Simulation summary

[r2SCAN] In-Ga-O in the amorphous phase (In:Ga at. ratio 3:1), O atom (of a hydroxyl; neighbours In at 2.21 Å (which has 5 O), In at 2.24 Å (6 O), In at 2.25 Å (6 O); H at 0.970 Å; 0.97 Å from the defect) at an O vacancy holding two H (charge +2; as one H on metal and a hydroxyl; the missing O was bonded to 3 In and 1 Ga; nearest metals In at 2.1 Å, Ga at 2.2 Å, In at 2.2 Å, In at 2.5 Å and In at 3.4 Å) (remark: not checked against measurements; a learned potential made the glass; without the cell's charged background, about 0.2 eV higher per unit of positive charge; with the core hole its sign may differ): initial-state O 1s binding-energy shift (relative to its element's mean in the defect-free film) = 1.42 eV, initial-state O 1s binding-energy shift (relative to the same atom without the defect) = 2.05 eV
[HSE06] rutile GeO2 in P42/mnm, As on Ge's site, charge 0, spin 1/2, about D2h symmetry, nucleus: O with 3 Ge at 1.88 to 1.89 Å, 4.35 Å from the atom with the most spin, mean of 2 alike (remark: this charge is never the stable one): net p spin on the atom (in its PAW sphere) = 0.008 electrons